Calculated properties

r2SCAN predicts that an O atom (bonded to 3 In and 1 Zn at 2.04 to 2.20 Å) in amorphous InGaZnO$_{4}$ with a low mass density of 4.75 g cm⁻³ (defect-free, quenched sample 5) (remark: such values missed their lab check; a learned potential made the glass) has a C_Q (e²qQ/h) of ¹⁷O of -1.05 MHz and an asymmetry parameter of the nuclear quadrupole interaction of 0.07.